Calculated properties

ordered Ga0.25Al0.75P in P-43m, No. 215, N interstitial defect (N_i), atomically ordered alloy / HSE06 / distance from the N atom to its nearest neighbour, P (charge +2) 1.65 Å / distance from the N atom to its nearest neighbour, P (charge +1) 1.61 Å / distance from the N atom to its nearest neighbour, P (charge 0) 1.65 Å / distance from the N atom to its nearest neighbour, P (charge -1) 1.71 Å